## ScAg₃As₂O₈ (C2/m, no. 12), +2.4% equibiaxial strain in (100)
MACE-MPA-0 (machine-learned potential) results
average volume per atom: 14.6 Å³ per atom

## GeSi7 (Cm)
PBEsol results
hole effective mass (harmonic mean over directions): 0.202 mₑ